## alpha-cristobalite SiO2 (101) surface carrying 4.9 × 10¹⁴ single silanols/cm², band of the O-H stretch of OH bonded to Si (2 modes per cell) at the reacting site before the step Hf-O-H* + ZrCl4 → Hf-O-ZrCl3* + HCl (earlier: HfCl4 binds at O-H and loses Cl as HCl, then H2O replaces the grafted group's Cl with OH, releasing HCl (three times)), simulation cell of 1.6 nm²
DFT (PBEsol) results
remark: not checked against measurements
I_IR per cell (E ⊥ surface): 7.1 km/mol

## Pd3S (Cmcm), r2SCAN-relaxed structure, b < c < a
HSE06 + Boltzmann transport with a constant mean free path results
remark: the same calculation in r2SCAN missed its lab check; the mean Hall coefficient's sign depends on the scattering that is assumed; so anisotropic that a polycrystal's value can lie far from the mean
ordinary R_H at 295 K (H ∥ a, low-field limit, negative if electron-like): -7.67 ×10⁻¹⁰ m³/C
ordinary low-field Hall coefficient R_H for B ∥ b at 295 K (negative for electrons): -1.49 ×10⁻¹⁰ m³/C
initial slope dρ_H/dB of the ordinary Hall resistivity at 295 K for B ∥ c (negative if electron-like): 9.73 ×10⁻¹⁰ m³/C
295 K ordinary Hall coeff. (low field, avg. over directions, − for electrons, + for holes): 0.188 ×10⁻¹⁰ m³/C

## reaction MoO2(acac)2(g) + 4 NH3(g) → Mo(s) + 4 HCN(g) + 6 CO(g) + 11 H2(g), acac: acetylacetonate
RPBE//rev-vdW-DF2 results
remark: this method missed its lab check, putting depositions too far uphill
reaction energy (electronic): 16.85 eV
reaction free energy ΔG(T = 200 °C, p_i = 1 bar for each gas): 3.39 eV
reaction free energy ΔG(T = 300 °C, p_i = 1 bar for each gas): 1.17 eV
reaction free energy ΔG(T = 400 °C, p_i = 1 bar for each gas): -1.06 eV

## (Mg, Nb) co-doped layered hexagonal GaN with 33.3% Mg and 16.7% Nb on the cation sites, layers held flat, zero stress, one Ga24Mg16Nb8N48 special quasirandom structure (SQS)
DFT-LDA results
remark: not checked against measurements
energy difference from the wurtzite phase, E − E_wurtzite: 94.6 meV per formula unit

## amorphous In-Ga-Zn oxide (In:Ga:Zn = 1:1:2), O atom (bonded to 2 In and 1 Zn; 3.79 Å from the defect) at an O vacancy holding one H (charge -1; as H on metal; the missing O was bonded to 1 In and 2 Zn; nearest metals Zn at 1.9 Å, Zn at 2.3 Å, Zn at 2.9 Å, In at 2.9 Å and Zn at 3.3 Å)
HSE06 on r²SCAN geometries results
remark: such values missed their lab check; a learned potential made the glass; it may ionize in a larger cell; metals trap two of the electrons, and in HSE06 such forms are almost never as stable as charge +1; includes a lasting rearrangement of the glass
C_Q(¹⁷O): -5.00 MHz

## underdense amorphous InGaZnO4 of density 5.53 g/cm³, O atom (bonded to 1 Ga and 3 Zn; 3.59 Å from the defect) at an O vacancy (charge +2; the missing O was bonded to 2 In and 1 Ga; nearest metals In at 2.1 Å, In at 2.5 Å, Ga at 2.6 Å, Ga at 3.2 Å and Zn at 3.6 Å)
LAK on r²SCAN geometries results
remark: such values missed their lab check; a learned potential made the glass; includes a lasting rearrangement of the glass
C_Q(¹⁷O): 2.47 MHz

## tin silicate model compound Si(OH)3-OSn(OH)3 undergoing Si–O rupture through acidic hydrolysis with H3O⁺ in aqueous medium, with 3 extra explicit water molecules and 1 M etchant, via an associative route
ωB97M-V/C-PCM//B3LYP-D4 results
remark: this method missed its lab check; the change with temperature is unreliable; the metal has fewer neighbors than in many solids, so may react far more easily than its film; the metal may hold too few waters; forms with a further bridge, which can be much lower, were left out
log10(k_Eyring/s⁻¹) per bond at 80 °C with 1 mol/L etchant: 2.1
log10(k_Eyring/s⁻¹) per bond at 160 °C with 1 mol/L etchant: 3.8

## TiN (Fm-3m), dissolved Ta, element-rich limits at μ_i = μ_i(pure element) or where a vacancy formation energy reaches zero, other compounds neglected
PBEsol on r²SCAN geometries results
remark: not checked against measurements; this route is in doubt
Q_int (equilibrium, Ti-rich, from the most stable site): 12.29 eV
Q_int (equilibrium, N-rich, from the most stable site): 14.82 eV

## LiCa2Ge3 (Pnnm), r2SCAN structure, axes c < a < b
r2SCAN meta-GGA results
specific Sharvin conductance, (001) plane: 0.303 ×10¹⁵ S/m²
specific Sharvin conductance, (100) plane: 0.121 ×10¹⁵ S/m²
specific Sharvin conductance, (010) plane: 0.0406 ×10¹⁵ S/m²
specific Sharvin conductance, (110) plane: 0.0919 ×10¹⁵ S/m²
specific Sharvin conductance, (101) plane: 0.284 ×10¹⁵ S/m²
specific Sharvin conductance, (011) plane: 0.283 ×10¹⁵ S/m²

## the reaction CH3C(C)CH2* → CH3C(C)CH* + H* on Ru(10-11)
harmonic transition-state theory on optB88-vdW//rev-vdW-DF2 results
remark: the same calculation in rev-vdW-DF2 missed its lab check on barriers
log10 of the forward rate constant in s⁻¹ at 200 °C: 10.8
log10 of the forward rate constant in s⁻¹ at 300 °C: 11.2
log10 of the forward rate constant in s⁻¹ at 400 °C: 11.6
log₁₀(k_−1/s⁻¹), reverse step, per site with θ = 1 for each reacting adsorbate, T = 300 °C: 6.5

## LuNiGe (Pnma), r2SCAN structure, axes b < a < c
LAK results
specific Sharvin conductance, (111) plane: 0.522 ×10¹⁵ S/m²

## Au substituting for Si at the Σ5 (310)[001] symmetric tilt grain boundary in diamond-cubic Si, q = 0, 1 solute atom per 0.94 nm²
DFT (PBEsol) results
remark: not checked against measurements
solute binding energy at the most stable site relative to a substitutional site in bulk Si, negative if bound: -0.63 eV

## fluorosilicate glass (SiOF) with 7% F (modelled as Si36F8O68), reaction Si-F + H2 → Si-H + HF of one molecule with one Si-F bond, at one 1.59 Å bond picked as typical, with the attacked Si bonded to 1 F and 3 O, and the leaving F to 1 Si
rev-vdW-DF2 on r²SCAN+rVV10 geometries results
remark: barely checked against measurements; the glass is a bond-switching model; probably about 0.2 eV too low, to judge by coupled cluster on molecules
TS energy (relative to the isolated molecule and bare glass): 2.48 eV
reaction barrier measured from the molecule's most stable state beside the bond: 2.58 eV

## AlAs, interstitial fluorine, in the lowest-energy configuration along its migration path
HSE06 hybrid DFT results
remark: not checked against measurements
defect relaxation volume in charge state -1 at E_F = E_VBM: 4.7 Å3
relaxation volume (charge state -1, electron reservoir at the CBM): 8.0 Å3

## gas-phase dissociative ionization e⁻ + Cu(PMe3) → Cu + PMe3⁺ + 2 e⁻
r²SCAN-D4//ωB97X-D3(BJ) results
remark: not checked against measurements
minimum energy thermochemically required for the reaction at 0 K: 8.69 eV

## magnesium-doped HfO2, monoclinic P21/c polymorph, 3.12% cation-site substitution, 1.56% of O sites vacant as compensation, in-plane lattice fixed to the polar phase's (001) plane at +3% biaxial strain, most stable orientation of this phase, one Hf31MgO63 special quasirandom structure
DFT (PBEsol) results
remark: not checked against measurements
energy difference from the polar Pca2_1 film, E − E_film(Pca2_1): -123.5 meV per formula unit